Calculated properties

hybrid DFT (HSE06) predicts that the Co_Ti defect in rutile TiO2 in P42/mnm, #136 (charge +1, spin 1, about C1 symmetry, nucleus: Ti with 6 O at 1.82 to 2.17 Å, 2.17 Å from the atom with the most spin) (remark: hardly checked against measurements for such a metal; this charge is never the stable one) has a smallest-magnitude principal value of the ⁴⁷Ti hyperfine tensor of 1.17 MHz, a ⁴⁷Ti principal hyperfine coupling constant (intermediate in magnitude) of 1.42 MHz, a principal titanium-47 hyperfine parameter of greatest magnitude of 1.50 MHz and a core-polarization contribution to the ⁴⁷Ti isotropic hyperfine coupling of -0.35 MHz.

rev-vdW-DF2 gives the band of the Si-O stretch of OH bonded to Si (mixed with the bend of OH bonded to Si; motion of the slab's own bonds; the higher in wavenumber of 2 such; one mode per cell) at the reacting site after the step O-H* + SiMe3(OEt) → O-SiMe2(OEt)* + CH4 on a-SiO2 terminated by OH at an areal density of 4.1 nm⁻² (in-plane cell area of 1.5 nm²) (remark: not checked against measurements; one small patch, and a learned potential made the glass; the product may have lower forms) an IR intensity per cell with the field normal to the surface of 92 km/mol.

DFT (r2SCAN) gives Sb at the Σ17 (530)[001] symmetric tilt grain boundary in bcc Mo (most stable site, one solute atom per 0.87 nm²) a distance between the antimony solute and its closest molybdenum neighbor of 2.75 Å, a Bader charge of the Sb solute of -0.45 e and a V_Vor(Sb solute) of 18.5 Å^3.

DFT-PBEsol gives the band of the symmetric C-H stretch of CH3 bonded to Sn (3 modes per cell) at the reacting site before the step O-SnMe3* + H2O → O-SnMe2(OH)* + CH4 (earlier: SnMe4 binds at O-H and loses Me as CH4) on a-InGaZnO4 terminated by OH at an areal density of 6.9 nm⁻² (in-plane cell area of 1.2 nm²) (remark: one small patch, and a learned potential made the glass) a mean length of the bonds involved in the stretch of 1.102 Å.

PBE0-D3(BJ)//ωB97X-D3(BJ) gives the reaction Cr(CO)4(N2)(g) → Cr(CO)4(g) + N2(g) (remark: not checked against measurements) a bond strength (BDE, 0 K) of 0.96 eV.

hybrid DFT (HSE06) gives a Si dangling bond (backed by two Si and one O) with added O near the interface of HfO2/SiO2 on Si(001) (top interface SiO2/Si(001), no. 1, 0.6 Å on the Si side) (remark: one site in one model; shallow levels aren't counted; a lower structure may be missing; the passivant also bonds to other atoms; the defect moves or rebonds away from this site) an energetically favored charge state with E_F at the VBM of silicon of 1 e and a stable charge state with the Fermi level at the conduction band minimum of Si of -1 e.

DFT (r2SCAN) gives α-phase Ga2O3 (space group R-3c) with 3.12% of the Ga atoms replaced by Sn (1.3×10²¹ cm⁻³) (periodically doped with neutral impurities, r2SCAN cell parameters from before doping, excluding SOC) (remark: not checked against measurements) a doped-to-undoped band velocity ratio at the Fermi surface, corrected for supercell band folding of 0.99, a Bloch spectral weight of the unfolded band at the Fermi level E_F of 93 %, a tin admixture in the band at the Fermi energy of 6.5 % and a fraction of the band on the replaced host atom prior to doping, at the Fermi surface of 1.6 %.

DD-r2SCAN predicts that Si on Al's site next to Zr on Al's site in α-Al2O3 in R-3c (in its lowest form at each charge) (remark: not checked against measurements) has a lowest principal elastic dipole moment at charge 0 (positive sign: defect expands the lattice) of 23.7 eV, a middle principal value of the elastic dipole tensor P_ij at q = 0 (positive = expands the crystal) of 31.8 eV and a highest principal component of the elastic dipole tensor, P_max (charge state 0, positive for expansion of the host) of 31.8 eV.

DFT (r2SCAN) predicts that cubic rocksalt (B1) Zn0.67Mg0.33O doped with cerium on 4.17% of the cation sites, charge-balanced by vacancies on 4.17% of the cation sites (zero pressure, one Zn28Mg16Ce2O48 SQS) (remark: the same calculation in HSE06 missed its lab check) has a theoretical electronic band gap (counting any defect levels) of 1.5 eV.

DFT (r2SCAN) gives O-doped layered hexagonal AlN, held flat, with O on 6.25% of anion sites and 2.08% of cation sites vacant for compensation (clamped to the wurtzite phase's (0001) plane at +2% biaxial strain, Al47N45O3 cell) (remark: not checked against measurements) a total energy difference with respect to the wurtzite-phase film of 267.9 meV per formula unit.

r2SCAN on r2SCAN+rVV10 geometries predicts that an O atom (bonded to C and Si, and to Ru of the surface; one of 2 alike) of intact adsorbed (3-aminopropyl)triethoxysilane on Ru(0001) surface with a 1/4 ML p(2×2) oxygen adlayer in hcp hollow sites (at a coverage of 0.57/nm²) has a Bader charge on O in the ground state of -1.37 e, a Bader charge of O with the core hole (hole charge included) of -0.81 e, an adsorbate's uptake of Bader electrons in response to core ionisation (overstates the charge transfer) of 0.32 and a full span of initial-state O 1s XPS shifts within the set of like atoms (highest − lowest) of 0.23 eV.

hybrid DFT (HSE06) predicts that Cu on Si's site near the interface of pseudomorphic Si0.75Ge0.25 on Si(001) (2.0 Å into the Si from interface 1, at a site bonded to 4 Si) (remark: one site in one model; this method missed its lab check) has an isotropic hyperfine coupling constant A_iso of the 29Si nucleus with the most spin density, charge state 0 of -134.6 MHz.

BEEF-vdW on rescaled rev-vdW-DF2 geometries gives subsurface interstitial H under the Si/Ti-terminated C54-TiSi2(131) surface (with a < b < c, H at 1.4 atoms/nm², most stable configuration at most 2.15 Å beneath the surface) (remark: the same calculation in rev-vdW-DF2 missed its lab check on pure metals) an absorption energy of H relative to ½ H2(g) (negative = exothermic) of 0.63 eV and an energy relative to adsorbed H of 0.77 eV.

HISS gives V_N near the Si3N4/Al0.25Ga0.75N interface on the polar faces of Al0.25Ga0.75N (0.8 Å into the Al0.25Ga0.75N from interface 2, the N face, (000-1), of Al0.25Ga0.75N against Si3N4, total charge +1, reaction: the N vacancy + H2 → 2 H on its cations) (remark: one path at one site in one model; the start was held apart, and is no minimum; the H2 is bound to the site; a doubtful saddle; no saddle lies above both ends; the climb out of an intermediate well exceeds this barrier; more than one step, with one saddle converged; not checked against measurements) an E_TS − E_IS of 0.00 eV.

r2SCAN+rVV10 predicts that MoCl5 on the bare AlN(10-10) surface (intact molecule, surface coverage 1.08 nm^-2) (remark: not checked against measurements; partly dissociated, with a bond stretched by over 18%; at best metastable, as a reacted form is lower in r2SCAN+rVV10) has an E_ad (negative values indicate attraction to the surface) of -6.05 eV.

r2SCAN+rVV10 predicts that a slab model of the monoclinic Hf0.5Zr0.5O2 (110) surface (P21/c, free-standing, 8 cation layers) (Hf and Zr on alternating planes, each surface covered with 3 HCl per 38 Å² cell) (remark: not checked against measurements; sensitive to the arrangement of H) has a percent change in the distance between cation planes 1 and 2 with respect to the bulk (counting from the side with the higher vacuum level) of 6.5 %, a percent change in the distance between cation planes 2 and 3 with respect to the bulk (counting from the side with the higher vacuum level) of -3.2 %, a percent change in the distance between cation planes 3 and 4 with respect to the bulk (counting from the side with the higher vacuum level) of 3.2 %, a percent change in the distance between cation planes 4 and 5 with respect to the bulk (counting from the side with the higher vacuum level) of -1.6 %, a percent change in the distance between cation planes 5 and 6 with respect to the bulk (counting from the side with the higher vacuum level) of 3.2 % and a percent change in the distance between cation planes 6 and 7 with respect to the bulk (counting from the side with the higher vacuum level) of -3.2 %.

LAK on r2SCAN geometries predicts that a Ga atom (bonded to 4 O; 3.63 Å from the defect) at an O vacancy (charge 0; the missing O was bonded to 3 Ga; nearest metals Ga at 1.4 Å, Ga at 1.7 Å, Ga at 2.1 Å, Ga at 3.1 Å and Ga at 3.6 Å) in In-Ga-O in the amorphous phase (In:Ga at. ratio 1:5) (remark: such values missed their lab check; a learned potential made the glass) has a gallium-71 quadrupolar coupling C_Q of 19.6 MHz.

HSE06 ΔSCF on r2SCAN geometries gives a Ga atom (neighbours O at 1.91, 1.92 and 2.04 Å; H at 1.53 Å; nearest metal Ga at 3.15 Å; 1.53 Å from the defect) at an O vacancy with one H 2.5 Å away (charge -1; as H on metal; the missing O was bonded to 2 Ga and 1 Zn; the metals nearest to the vacant site are Ga at 1.4 Å, Zn at 1.6 Å, Ga at 2.9 Å, Ga at 3.4 Å and Zn at 3.4 Å) in amorphous oxide with a metal composition of In:Ga:Zn = 2:3:1 (remark: not checked against measurements; a learned potential made the glass; metals trap two of the electrons, and in HSE06 such forms are almost never as stable as charge +1; without the cell's charged background, about 0.2 eV higher per unit of positive charge) a XPS chemical shift ΔE_b of the Ga 2p level relative to its mean in the defect-free film of 0.24 eV.

RPBE on r2SCAN geometries predicts that Bi on Ta's site in Ta in Im-3m (remark: not checked against measurements) has an E_sol(Bi) vs. bulk Bi of 0.90 eV.

ωB97M-V/SMD//B3LYP-D4 gives the aqueous cleavage of the Si-C bond of Si(OH)3-CH3 (a cluster model of a low-k organosilicate) by HF2⁻ (4 further explicit waters, etchant at 1 mol/L, associative path) (remark: this method missed its lab check) a complexation free energy at 25 °C (reactant complex minus separated reactants) of 10.5 kJ mol⁻¹, a Gibbs free energy change at 25 °C from the separated reactants to transition state 1 (Si-F bond-forming step) of 65.1 kJ mol⁻¹, a Gibbs energy of the addition intermediate at 25 °C measured from the isolated reactants of 46.7 kJ mol⁻¹, a free energy of the second transition state (Si–C bond breaking and hydrogen transfer) relative to the isolated reactants at 25 °C of 153.1 kJ mol⁻¹ and a ΔG of the product complex vs. separated reactants (25 °C) of -93.7 kJ mol⁻¹.

binary-encounter-Bethe (BEB) theory on G0W0 levels//ωB97X-D3(BJ) gives gaseous CuH(hfac) (name: (hexafluoroacetylacetonato)hydridocopper) (remark: not checked against measurements) a rate coefficient for ionization by electron impact (Maxwell–Boltzmann distribution, k_BT_e = 2 eV) of 1.8e-16 m³/s, a rate coefficient for ionization by electron impact (Maxwell–Boltzmann distribution, k_BT_e = 3 eV) of 1.8e-15 m³/s, a rate coefficient for ionization by electron impact (Maxwell–Boltzmann distribution, k_BT_e = 5 eV) of 1.5e-14 m³/s and a rate coefficient for ionization by electron impact (Maxwell–Boltzmann distribution, k_BT_e = 10 eV) of 9.8e-14 m³/s.

hybrid DFT (HSE06) predicts that the Sr_Ga defect in wurtzite GaN (charge +1, spin 1, about Cs symmetry, nucleus: Ga with 4 N at 1.93 to 1.95 Å, 3.33 Å from the atom with the most spin, mean of 2 alike) has an e²qQ/h for ⁶⁹Ga of -4.35 MHz, an asymmetry parameter of the electric-field-gradient (EFG) tensor of 0.36, a spin-up minus spin-down electron count in the atom's Voronoi cell of -0.002 electrons, a PAW-sphere s spin population of the atom of -0.001 electrons and a p contribution to the site's PAW-sphere spin magnetisation of -0.001 electrons.

DFT (r2SCAN) predicts that an O atom (bonded to 3 In and 1 Zn; 3.07 Å from the defect) at an O vacancy holding one H (charge +1; as H on metal; the missing O was bonded to 1 In and 2 Zn; nearest metals Zn at 1.9 Å, In at 1.9 Å, Zn at 2.4 Å, In at 3.4 Å and In at 3.5 Å) in In-Zn-O in the amorphous phase (In:Zn at. ratio 2:1) (remark: not checked against measurements; a learned potential made the glass; without the cell's charged background, about 0.2 eV higher per unit of positive charge; with the core hole its sign may differ) has an initial-state O 1s core-level shift (CLS) from the mean O binding energy in the defect-free film of 0.16 eV and an initial-state O 1s core-level binding energy shift relative to the same atom in the defect-free structure of -0.07 eV.

hybrid DFT (HSE06) gives O_i near the SiO2/GaN interfaces (polar faces of GaN) (5.1 Å into the GaN from interface 2, the N face, (000-1), of GaN against SiO2, bonded to 4 Ga at charge +2, bonded to 3 Ga at charge -2) (remark: one site in one model; a metastable level; this method missed its lab check) a (-1/-2) charge transition level above the VBM of GaN of 2.21 eV, a thermodynamic transition level (-1/-2), energy below the conduction band edge of GaN of 1.00 eV, an ε(-1/-2) − E_VBM, a-SiO2 of 3.29 eV and a (-1/-2) charge transition level below the CBM of amorphous SiO2 of 4.19 eV.